Simulation summary

r2SCAN meta-GGA gives Na2HPO4 (space group #14) a b-axis hole mass mh,b of 11 m_0, a hole effective mass at 2° from the a* axis of 14 m_0 and a hole eff. mass (2° from c) of 37 m_0.
r2SCAN meta-GGA predicts that LaY3Al4O12 (space group R32) has a mh* (ab plane) of 2.5 m_0 and an effective mass of holes in the c direction of 1.0 m_0.
r2SCAN meta-GGA gives MoCa2BaN4 (space group #31) a hole eff. mass (a direction) of 0.96 m_0, an effective mass of holes in the c direction of 4.3 m_0 and a b-axis hole mass mh,b of 10 m_0.
r2SCAN+U gives FeK2F5 (space group #12) a b-axis hole mass mh,b of 25 m_0.
r2SCAN+rVV10 gives Ta3SeCl7 (space group P3m1) a mh* (ab plane) of 7.6 m_0 and an effective mass of holes in the c direction of 10 m_0.
r2SCAN+rVV10 gives KCl2 (space group #12) a m*h (9° off [10−1]) of 0.47 m_0, a hole effective mass at 21° from the normal to the ab plane of 9.8 m_0 and a b-axis hole mass mh,b of 11 m_0.
r2SCAN meta-GGA gives Li2GeSiSe4 (space group #31) a hole eff. mass (a direction) of 0.14 m_0, a b-axis hole mass mh,b of 1.4 m_0 and an effective mass of holes in the c direction of 6.4 m_0.
r2SCAN+U gives Mn2TiV3(PO4)6 (space group P1) a m*h (11° off [1−11]) of 25 m_0.
r2SCAN meta-GGA predicts that Pt3Ra2O8 (space group #12) has a hole effective mass at 9 degrees from the crystallographic a direction of 1.1 m_0, a b-axis hole mass mh,b of 3.5 m_0 and a hole effective mass at 9° from the normal to the ab plane of 3.6 m_0.
r2SCAN meta-GGA predicts that Li4GdSbO6 (space group C2) has a m*h (9° off [10−1]) of 1.9 m_0, a b-axis hole mass mh,b of 6.6 m_0 and a m*h (7° off [101]) of 10 m_0.
r2SCAN+rVV10 gives InAgLa2Te5 (space group #36) an effective mass of holes in the c direction of 0.38 m_0, a hole eff. mass (a direction) of 0.69 m_0 and a b-axis hole mass mh,b of 2.0 m_0.
r2SCAN+rVV10 gives HoPm3Tl4S8 (space group #166) a mh* (ab plane) of 0.53 m_0 and an effective mass of holes in the c direction of 0.21 m_0.